DFT results

selenium impurity at the CSL Σ5 (310)[001] symmetric tilt boundary in fcc copper, substituting for Cu 1.1 Å from the boundary plane, one solute atom per 0.81 nm² by r2SCAN (remark: this method missed its lab check) -> solute segregation energy, referenced to a substitutional site in bulk Cu (negative values favour segregation) -0.92 eV